Computed values

When Co2NiCuAl2In2 (Pmm2) (superlattice with 1/1 periodicity) is calculated with PBEsol, the mean distance from In to its 8 nearest neighbours is 2.599 Å.